NbSe₂Cl₂ [P1̄], 2D sheet, thickness of 2 layers | HSE06+D3 | cleavage energy: 0.21 J/m²
AgCu₈In₃ [P3m1], germanium on the indium site (next to 3 Ag, 12 Cu and 1 In), 1-in-9 replacement | HSE06 hybrid DFT | density of states within about 0.4 eV of the Fermi energy: 0.238 states/eV per atom
Hf₃TaPt₄Si₄ [Pm] | HSE06 hybrid DFT | volume per atom: 15.7 Å³ per atom
EuCu3Mn4O12 [Im-3], Fe substituting for Mn, 1 in 8 | MS1 (remark: not the ground state) | density of states within about 0.4 eV of the Fermi energy: 0.368 states/eV per atom | electron spin polarization in an energy window around EF: 47.69 % | net magnetic moment of the simulation cell (spin only): 40.83 μB | maximum spin magnetic moment on a single atom: 6.144 μB
Ta₄Nb₄Pb [Imm2] | OFR2 (remark: doubtful: it includes the strain energy of another functional's geometry) | alloy formation enthalpy from the I4/mmm parent compounds Nb₈Pb and Ta₈Pb: -6.440 meV atom⁻¹
BaSr₈Ca₄ [I4/m], (100) surface plane, 14.8-Å-thick slab | SOGGA | calculated Eg: 0.00 eV
beta-NiMn, lithium on the manganese site, 1-in-16 replacement | r2SCAN meta-GGA | length of lattice vector a: 2.911 angstrom | average bond length at the dopant site (8 nearest neighbors): 2.534 angstrom | change in cell volume per atom: -0.798 %
LiSb3O8 [P21/c], Zn substituting for Li, 1 in 4 | SevenNet-0 (machine-learned potential) | substitution energy: 1.00 eV
orthorhombic BiVO₄ | HISS | calculated smallest direct gap: 4.449 eV
Mo₂RhNi [Pmmm], (110) surface plane, 11.0-Å-thick slab | DFT-LDA | density of states within about 0.2 eV of the Fermi energy: 1.054 states/eV per atom
post-perovskite MgGeO3 [Cmcm], Ru substituting for Ge, 1 in 6 | DFT (PBEsol) | calculated occupied-unoccupied gap: 0.347 eV
ZrMoSi [Pnma], (010) surface, 7.0 Å film | vdW-DF-C09 | density of states within about 0.2 eV of the Fermi energy: 0.617 states/eV per atom